SnGeO4 in P-421m / GGA-PBE / calculated band gap: 1.0 eV